Within r2SCAN, monoclinic ZrMoSi2 (P2_1/m) is found to have a formation energy from the elements of -0.5 eV/atom.